Simulation summary

Calculations on intermetallic LaAgGa (Pmma, no. 51) with DFT (r2SCAN) yield an interband contribution to ε2 at 0.5 eV of 47, an interband contribution to ε2 at 0.75 eV of 33, an interband contribution to ε2 at 1 eV of 23, an interband contribution to ε2 at 1.25 eV of 22, an interband contribution to ε2 at 1.5 eV of 19 and an interband contribution to ε2 at 2 eV of 15.